Calculated properties

According to BEEF-vdW, a neutral Ge-on-Pt antisite in Ca2PtGe2 (C2/m) (30 atoms/cell) has a DOS within ~0.4 eV of EF of 0.384 states/eV per atom. According to r2SCAN meta-GGA, a Pt atom occupying a Pd lattice site (site 3 of 3) in Pd5Sn (C2/m) (sublattice concentration 1/30) has a DOS within ~0.4 eV of EF of 0.745 states/eV per atom. According to DFT (PBEsol), Rh substituting for Cu in T′-La2CuO4 (I4/mmm) (1 in 5) has a DOS within ~0.4 eV of EF of 0.252 states/eV per atom, a degree of spin polarisation around EF of -32.01 %, a cell spin magnetic moment of 2.018 μ_B and a largest atomic spin magnetic moment of 0.897 μ_B. According to r2SCAN meta-GGA, W substituting for V (site 1 of 2) in TaV3Mo4 (Pmmm) (1 in 12) has a DOS within ~0.4 eV of EF of 0.754 states/eV per atom.